Calculated properties

We ran LC-ωPBE-D3(BJ)/SMD//B3LYP-D4 on aqueous-phase scission of the silicon–oxygen bond in SiF3-OSi(OH)2F (a molecular model for SiO2) by the HF2⁻ ion (3 additional explicit water molecules, 1 M etchant, associative mechanism) (remark: this method missed its lab check) and found that its ΔG‡ at 25 °C (maximum rise in G from the reactants or any prior minimum) is 25.7 kJ/mol and its log10 k (Eyring, per bond, k in s⁻¹, 25 °C, 1 M etchant) is 8.3.
When Si on N's site in wurtzite GaN (P63mc) (net spin 2 μB at charge +1 and 1 μB at charge 0) is calculated with DD-r²SCAN + one-dimensional multiphonon theory with HSE06 coupling (remark: one charge is never the lowest (negative U); the same atoms are lower as another defect; from an extrapolated curve; such values missed their lab check badly, and real capture can be far faster), the hole capture cross-section σ_p at 300 K via direct multiphonon emission, defect charge q = 0 before capture is 3.8e-18 cm².
When gaseous Se(OH)(OiPr) (name: hydroxo(isopropoxo)selenium) is calculated with binary-encounter-Bethe (BEB) theory on Hartree-Fock orbitals with an ωB97M-V threshold (remark: not checked against measurements), the peak total electron-impact ionisation cross-section is 14.6 Å² and the electron energy at which the ionization cross section peaks is 79 eV.
When a free-standing (100) film of 6 cation layers cut from body-centred tetragonal (P42/mnm) AlN (indexed with a = 5.3 Å, b = 5.3 Å, c = 3.1 Å, no adsorbates) is calculated with one-shot HSE06 on r²SCAN+rVV10 orbitals and geometries (remark: not checked against measurements), the surface formation energy (mean of both faces) is 1.67 J/m², the total energy with respect to the bulk wurtzite structure (space group P63mc) is 350.3 meV per cation and the energy of the crystal that it was cut from relative to the bulk wurtzite (P63mc) phase is 66.6 meV per cation.
When β-Ga2O3 (C2/m) with Zr on 4.17% of the Ga sites (1.6×10²¹ cm⁻³) (periodic array of neutral dopants, site beside 6 O, at the undoped r2SCAN lattice, site symmetry m, no spin-orbit coupling) is calculated with LAK on r²SCAN geometries (remark: not checked against measurements), the valence-band shift ΔE_v relative to the undoped crystal, aligned at the host cores is -0.069 eV, the band-unfolding weight of the VBM state is 94 %, the fraction of the valence band edge state on zirconium is 0.0 %, the doping-induced conduction band edge shift (aligned at the host cores) is 0.072 eV, the remaining spectral weight at the bottom of the conduction band is 95 % and the percentage contribution of zirconium to the conduction band minimum (CBM) is 0.9 %.
When the gas-phase reaction WCp2H2 → WCp2H + H is calculated with PBE0-D3(BJ), the length of the W-H bond to the dissociating ligand before dissociation is 1.693 Å, the total WMBO to the leaving ligand is 0.76, the relaxed force constant of the cleaved bond, before cleavage is 229 N/m, the Bader charge of the leaving ligand in the reactant is -0.31 e and the non-ZPE-corrected dissociation energy to fragments in their unrelaxed geometries is 328 kJ/mol.
When wurtzite BeO with Mg on 16.7% of the cation sites (stress-free, one quasi-random Be40Mg8O48 cell) is calculated with DFT-LDA (remark: not checked against measurements), the ε_⊥^S (static, E ⊥ c) is 7.09, the static relative permittivity ε_r along c at constant strain is 8.27, the ε_∞ perpendicular to c is 3.09 and the high-frequency relative permittivity ε_∞ along c is 3.15.
We ran r²SCAN+rVV10 on a C atom (bonded to 2 H and 2 C; one of 2 alike) of intact adsorbed BuSH on Ru(0001) (clean surface) (adsorbate coverage of 0.99 per nm²) (remark: at best metastable, as a reacted form is lower) and found that its r(C-H) is 1.10 Å, its d_C-C is 1.52 Å and its height above the topmost non-hydrogen atom of the adsorbate-free surface is 3.9 Å.
When the point defect Nb_In in bixbyite diindium trioxide (+2 charge state, on the indium site with 6 oxygen neighbors between 2.13 and 2.23 Å) is calculated with r2SCAN meta-GGA (remark: such values missed their lab check, which had only other elements), the In 3d BE(defective) − BE(pristine), initial state only, 4-atom mean for the lower-valued of 2 kinds of site at 3.4 Å from the defect centre is 0.76 eV, the initial-state ΔE_B(In 3d) w.r.t. perfect crystal (avg. of 2 atoms at r = 3.4 Å from defect center, higher-valued of 2 site types at this r) is 0.85 eV and the initial-state In 3d core-level shift ΔE_B with respect to the perfect crystal for the atom at 3.8 Å from the defect centre is 0.68 eV.
When Si-for-Ti substitution at the (011) twin interface in TiSi2 with the C54 structure (one antisite atom per 1.13 nm², with a the shortest axis and c the longest) is calculated with r2SCAN meta-GGA (remark: not checked against measurements; the fracture surfaces are metastable), the Rice-Wang embrittlement energy per antisite atom, negative if embrittling, antisite atom at the most stable site of either fracture surface is -2.67 eV, the work-of-separation change per unit area with the antisite atom at its lowest-energy site on either fracture surface is -0.38 J/m² and the antisite free-surface segregation energy, preferred site on either fracture surface vs bulk TiSi2 substitutional site (negative if favourable) is -3.52 eV.
When the reaction Hf(NO3)4 → HfN4O12* (with its ring open) at a full inhibitor layer of acetylacetone (enol) (bound by Hacac → C5H7O2* + ½ H2; 2.7 per nm²) on bare Cu(111) slab (1.48 nm² periodic slab model) is calculated with rev-vdW-DF2//r²SCAN+rVV10 (remark: not checked against measurements; the inhibitors move aside, over an unknown barrier), the TS energy relative to separated reactants is -1.06 eV, the surface reaction barrier starting from the adsorbed state is 0.11 eV and the final-state energy with products adsorbed, relative to reactants at infinite separation is -2.45 eV.
We ran rev-vdW-DF2 on NbI3* → NbI2* + I* on the Si-terminated NbSi2(10-12) surface (remark: this method puts whole depositions too far uphill; the surface itself rearranges) and found that its energy of reaction with all species adsorbed separately is -0.28 eV.